We ran PBEsol on LaIrAl in P-62m, #189 and found that its calculated bandgap energy is 0.00 eV. We ran PBEsol on CaMgLaAg in P4mm and found that its volume per atom is 27.5 Å³ per atom. We ran r2SCAN on the (001) facet of HfB in Cmcm, #63 (11.2 Å film) and found that its DOS near EF (about ±0.2 eV) is 0.512 states/eV per atom. When the (100) facet of LaIr2GeP in P4/nmm, #129 (8.3 Å film) is calculated with r2SCAN, the average nearest-neighbor distance ⟨dNN⟩ is 2.540 Å, the distance between the top and bottom atomic planes of the slab is 6.695 Å and the min. internuclear distance is 2.318 Å. We ran TM on Y3MnAl3Ge2 in P-62m and found that its net spin moment is 0.20 μ_B/atom. Experimentally, undoped ZnTiO3 (R-3) has a band gap of 3.1 eV. We ran evGW@r2SCAN on the Cd_{Zn} defect in hexagonal ZnTiO3 (12.5% Cd) (remark: doubtful: differences from other cells or methods may come from unequal k-meshes, smearings or other settings) and found that its calculated maximum gap around the Fermi energy is 6.022 eV and its calculated gap between the highest occupied and lowest unoccupied levels is 6.022 eV. We ran PBEsol on the (0001) facet of RhPt2Al4 in R-3m, #166 (13.7 Å film) (remark: doubtful) and found that its work function is 4.22 eV. We ran OFR2 on tetragonal Pt3Al in P4/mbm, #127 and found that its DOS near EF (about ±0.4 eV) is 0.545 states/eV per atom. We ran HSE06 on the (110) surface of Zr2NbRh in P4/mmm (9.3 Å film) and found that its calculated bandgap energy is 0.00 eV. We ran HSE06 on MnCoNiSe3 in P2_1/m, #11 (remark: doubtful) and found that its largest local spin magnetic moment μ_spin is 4.149 Bohr magnetons. We ran HSE06 on the (010) facet of CsTlCu2Cl4 in I222, #23 (7.9 Å film) and found that its surface energy γ is 0.06 J/m2. We ran r2SCAN on the (100) facet of Bi2Se2Te in Immm, #71 (10.6 Å film) and found that its ionization potential (IP) is 5.19 eV. We ran LDA on an isolated sheet of MoVTe4 in Cm, #8 (1 layer) (remark: doubtful: it includes the strain energy of another functional's geometry) and found that its formation energy per atom is -0.23 eV atom⁻¹. Experimentally, bulk Ca2Sn (PbCl2 type, Pnma) has a band gap of 0.9 eV. When the (111) facet of cubic Ca2Sn in Fm-3m, #225 (8.6 Å film) is calculated with HSE06, the calculated direct band gap is 1.401 eV. We ran LDA on the Sb_{Cd} defect in stannite-type Cu2CdSnTe4 (1 in 5) and found that its calculated gap between the highest occupied and lowest unoccupied levels is 0.000 eV. We ran RS-DDH on YScCu2O2Se2 in P4mm and found that its calculated maximum gap around the Fermi energy is 2.136 eV and its calculated gap between the highest occupied and lowest unoccupied levels is 2.136 eV. We ran vdW-DF-cx on a substitutional vanadium impurity at the hafnium site in Ba2HfTe4 in P2_1/m, #11 (1 in 4) and found that its substitution energy E_sub is 1.76 eV. In the lab, SiO2 (α-quartz, P3121) shows a band gap of 8.9 eV. When β-cristobalite SiO2 in I-42d, #122 is calculated with PBEsol+D3(BJ), the calculated bandgap energy is 5.93 eV. When the neutral Se_{i} defect in Ni3InSnSe2 in R-3m, #166 (28-atom cell) is calculated with r2SCAN, the largest atomic shift in the host crystal is 1.636 Å. When Mg2AlGa3Te8 in C2, #5 is calculated with LDA (remark: doubtful: it includes the strain energy of another functional's geometry), the formation energy per atom is -0.44 eV atom⁻¹. When the neutral Cl_{Os} defect in OsTlCl6 in R-3m, #166 (32-atom cell, from the pure elements) is calculated with LDA (remark: doubtful: it includes the strain energy of another functional's geometry), the ΔEf is 4.81 eV. When a neutral S vacancy (3-fold site) in Tl2ZrS3 in P21/m (24-atom cell, from the pure elements) is calculated with rVV10, the ΔEf is 3.56 eV. We ran HSE06 on Tl2CdSe2 in Pbam, #55 and found that its formation energy per atom is -0.37 eV atom⁻¹. We ran PBEsol on Sr3Rh2Cu in R-3c, #167 and found that its DOS near EF (about ±0.4 eV) is 0.629 states/eV per atom. When the (11-20) facet of Co2AgAl4 in R3m, #160 (7.0 Å film) is calculated with r2SCAN (remark: doubtful: it includes the strain energy of another functional's geometry), the surface energy γ is 1.36 J/m2. We ran r2SCAN on the neutral V_{Sc} defect in Sc3In3Al2N8 in P3m1, #156 (32-atom cell) and found that its mean outward displacement of first-shell atoms from the defect site is 0.247 Å and its largest atomic shift in the host crystal is 0.294 Å. When the Pb_{Ga} defect (site 2 of 3) in Sc3ZnGa2 in P-3m1, #164 (1 in 12) is calculated with r2SCAN, the substitution energy E_sub is 0.73 eV. When Cu substituting for Ir in RuIrNi2Al4 in R-3m (1 in 4) is calculated with r2SCAN+SOC, the substitution energy E_sub is 1.32 eV. When CsLiMgS2 in I-4m2, #119 is calculated with HSE06, the calculated direct band gap is 4.506 eV and the hole effective mass mh* harmonically averaged over directions is 1.525 m_e. When N substituting for C (next to 3 Hf and 3 Ta) in V2HfTa2C5 in R3m (1 in 20) is calculated with LDA (remark: doubtful: it includes the strain energy of another functional's geometry), the substitution energy E_sub is -2.02 eV. We ran LDA on the Te_{Nb} defect in ilmenite-type LiNbO3 in R-3, #148 (1 in 8) and found that its total magnetization of the cell is 0.999 Bohr magnetons and its largest local spin magnetic moment μ_spin is 0.166 Bohr magnetons. When the (010) facet of Cd4ZnSeTe4 in Cm, #8 (8.9 Å film) is calculated with HSE06, the calculated bandgap energy is 2.25 eV.